Relaxed structures from a DFT study of Li on Zn's site next to Si on Ga's site in InGaZnO4 (P2/m)

They can include metastable forms and reference structures, such as a clean host or a free molecule. Learned potentials proposed many of the starting structures, and made any amorphous part.

A periodic cell (Ga23In24LiO96SiZn23), relaxed in HSE06:
168
Lattice="-6.6269 -7.6318 8.5523 -6.6422 7.5823 -8.6074 -3.3892 -9.5682 -8.6349" pbc="T T T"
O -10 -1.976 -14.892
O -6.722 -5.771 -12.809
O -8.352 -2.943 -12.816
O -10.008 -0.063 -12.815
O -13.382 -5.825 -12.705
O -8.316 2.827 -12.678
O -9.995 -5.784 -12.629
O -11.664 -2.931 -12.643
In -8.352 -4.82 -11.659
In -10 -1.97 -11.715
In -6.695 -1.965 -11.698
In -8.351 0.895 -11.693
In -11.673 -4.837 -11.639
O -11.695 -6.766 -10.658
O -6.707 -3.87 -10.669
O -8.363 -1.021 -10.69
O -8.344 -6.741 -10.547
O -9.997 -3.865 -10.545
Zn -11.67 -6.753 -8.673
Zn -5.017 -6.756 -8.682
Zn -6.687 -3.863 -8.682
Zn -8.344 -1.009 -8.707
Ga -13.37 -9.624 -8.624
Ga -8.343 -6.764 -8.606
Ga -10.004 -3.879 -8.608
Ga -5.047 -0.982 -8.602
Ga -6.732 1.889 -8.603
O -6.968 3.864 -8.487
O -6.738 -7.767 -8.42
O -13.393 -7.739 -8.437
O -8.397 -4.872 -8.411
O -10.05 -1.993 -8.403
O -9.952 -7.679 -8.313
O -11.607 -4.803 -8.308
O -4.987 -4.793 -8.286
O -6.64 -1.916 -8.29
O -8.301 0.928 -8.3
O -6.695 -9.653 -6.512
O -13.371 -9.63 -6.457
O -15.018 -6.779 -6.468
O -8.37 -6.765 -6.461
O -10.025 -3.885 -6.458
O -11.682 -1.015 -6.463
O -6.713 1.907 -6.503
O -9.925 -9.575 -6.351
O -11.585 -6.706 -6.371
O -3.419 -3.859 -6.42
O -13.24 -3.84 -6.361
O -5.065 -0.984 -6.437
O -9.917 1.952 -6.387
O -4.97 4.739 -6.352
Ga -15.003 -10.546 -6.252
O -4.984 -6.677 -6.321
O -6.621 -3.806 -6.343
O -8.265 -0.935 -6.317
Ga -8.313 -10.554 -6.172
Ga -9.973 -7.688 -6.164
Ga -3.368 -7.678 -6.198
Ga -11.622 -4.82 -6.176
Ga -5.018 -4.8 -6.154
O -8.378 4.663 -6.225
Zn -11.665 -10.554 -6.109
Zn -13.313 -7.694 -6.094
Zn -6.667 -7.706 -6.083
Zn -8.324 -4.82 -6.071
Zn -9.981 -1.944 -6.061
Ga -6.658 -1.924 -6.14
Zn -3.356 -1.914 -6.057
Ga -8.306 0.95 -6.145
Zn -5.012 -10.572 -6.034
Zn -5.016 0.952 -6.049
Zn -6.676 3.806 -5.96
O -8.331 -10.562 -4.228
O -9.996 -7.681 -4.221
O -11.627 -4.833 -4.23
O -5.036 -4.8 -4.204
O -13.296 -1.974 -4.231
O -6.658 -1.941 -4.193
O -8.309 0.946 -4.202
O -9.983 -13.385 -4.098
O -11.635 -10.536 -4.118
O -13.283 -7.657 -4.104
O -6.666 -7.675 -4.091
O -8.31 -4.795 -4.083
O -9.975 -1.936 -4.069
O -3.304 -1.911 -4.06
O -11.583 0.924 -4.069
O -4.975 0.944 -4.06
In -13.271 -3.881 -3.176
In -11.672 -12.451 -3.122
In -9.997 -9.585 -3.119
In -6.682 -9.574 -3.061
In -11.646 -6.728 -3.085
In -8.33 -6.719 -3.096
In -5.016 -6.713 -3.097
In -9.979 -3.855 -3.073
In -6.67 -3.848 -3.069
In -3.378 -3.849 -3.127
In -8.314 -0.987 -3.096
In -4.989 -0.981 -3.064
In -8.371 -12.437 -3.024
In -11.647 -0.994 -3.043
In -9.963 1.847 -2.993
In -6.637 1.872 -3.023
In -3.326 1.892 -3.043
O -11.706 -14.356 -2.118
O -8.366 -8.639 -2.091
O -10.003 -5.78 -2.092
O -3.376 -5.738 -2.084
O -11.68 -2.945 -2.079
O -5.008 -2.907 -2.072
O -6.669 -0.055 -2.067
O -10.016 -11.472 -1.969
O -6.717 -11.481 -2.048
O -11.652 -8.631 -1.989
O -5.009 -8.595 -1.95
O -6.665 -5.76 -1.966
O -13.313 -5.737 -1.983
O -8.312 -2.892 -1.958
O -8.376 -14.348 -1.94
O -1.672 -2.874 -1.948
O -9.947 -0.059 -1.942
O -3.313 -0.035 -1.931
Si -1.716 -2.88 -0.273
Zn -6.684 -11.468 -0.069
Zn -8.337 -8.61 -0.106
Zn -9.992 -5.746 -0.104
Zn -3.334 -5.704 -0.093
Zn -4.952 -2.895 -0.078
Zn -11.67 -2.843 -0.095
Li -13.232 -0.06 -0.134
Zn -6.638 -0.044 -0.078
Ga -8.39 -14.37 0
Ga -10.023 -11.485 -0.025
Ga -5.014 -8.592 -0.013
Ga -6.67 -5.752 -0.021
Ga -8.323 -2.902 -0.011
Ga -3.306 -0.096 0.011
O -11.733 -6.72 0.138
O -3.084 -3.704 0.099
O -1.781 -1.293 0.131
O -8.411 -12.461 0.183
O -10.062 -9.595 0.176
O -5.045 -6.701 0.184
O -6.692 -3.869 0.174
O -8.352 -1.022 0.209
O -9.969 -15.29 0.303
O -6.62 -9.515 0.296
O -8.276 -6.669 0.28
O -9.946 -3.804 0.269
O -11.566 -0.95 0.318
O -4.936 -0.969 0.31
O -6.691 -5.764 2.137
O -8.341 -2.934 2.14
O -8.257 -8.56 2.247
O -9.919 -5.712 2.219
O -4.865 -2.888 2.215
Ga -6.638 -9.531 2.43
Ga -8.298 -6.675 2.431
Ga -9.961 -3.831 2.435
Zn -8.331 -12.421 2.485
Zn -4.983 -6.665 2.558
Zn -6.626 -3.837 2.554
Ga -3.288 -3.807 2.658
O -8.314 -6.663 4.37
In -8.285 -8.556 5.462
In -6.631 -5.746 5.562
O -6.681 -7.66 6.514
